Simulation summary

amorphous oxide of In and Zn in the atomic ratio 2:1, O atom (neighbours In at 2.03 Å (which has 5 O), In at 2.15 Å (6 O), In at 2.18 Å (6 O)), defect-free, quenched sample 5, 1 eV broadening, energy scale calibrated to ZnO's measured peak; r²SCAN with a full core hole (remark: not checked against measurements; a learned potential made the glass); peak absorption cross section at the oxygen K edge (1st peak out of 4) 0.96 Mb; σ_peak (O K-edge, 2nd of 4 peaks) 0.71 Mb; O K-edge XAS peak height (absolute cross section, 3rd of 4 peaks) 0.61 Mb; cross section at the 4th of 4 maxima in the O K-edge XANES 0.50 Mb
amorphous oxide of Ga and Zn in the atomic ratio 1:5, O atom (neighbours Ga at 1.92 Å (which has 5 O), Zn at 1.95 Å (4 O), Zn at 2.02 Å (4 O), Zn at 2.15 Å (5 O)), defect-free, quenched sample 1, 1 eV broadening, energy scale calibrated to ZnO's measured peak; LAK with a full core hole on r²SCAN geometries (remark: not checked against measurements; a learned potential made the glass); peak absorption cross section at the oxygen K edge (1st peak out of 2) 1.48 Mb; σ_peak (O K-edge, 2nd of 2 peaks) 0.49 Mb
amorphous Ga-Zn oxide (Ga:Zn = 1:2), O atom (neighbours Ga at 1.80 Å (which has 4 O), Ga at 1.84 Å (5 O), Zn at 2.01 Å (4 O)), defect-free, quenched sample 4, 1 eV broadening, energy scale calibrated to ZnO's measured peak; LAK with a full core hole on r²SCAN geometries (remark: not checked against measurements; a learned potential made the glass); peak absorption cross section at the oxygen K edge (1st peak out of 4) 1.08 Mb; σ_peak (O K-edge, 2nd of 4 peaks) 0.83 Mb; O K-edge XAS peak height (absolute cross section, 3rd of 4 peaks) 0.51 Mb; cross section at the 4th of 4 maxima in the O K-edge XANES 0.52 Mb
amorphous InGaZnO4 of low density (5.24 g/cm³), O atom (of a hydroxyl; neighbours Ga at 1.93 Å (which has 4 O), In at 2.36 Å (6 O), Zn at 2.44 Å (5 O); H at 0.967 Å; 0.97 Å from the defect) at interstitial H (charge +1; as a hydroxyl; nearest metals Ga at 2.5 Å, Zn at 2.7 Å, In at 2.9 Å, Ga at 3.0 Å and In at 3.0 Å), 1 eV broadening, energy scale calibrated to ZnO's measured peak; r²SCAN with half a core hole (remark: not checked against measurements; a learned potential made the glass); peak absorption cross section at the oxygen K edge (1st peak out of 3) 1.00 Mb; σ_peak (O K-edge, 2nd of 3 peaks) 1.30 Mb; O K-edge XAS peak height (absolute cross section, 3rd of 3 peaks) 0.93 Mb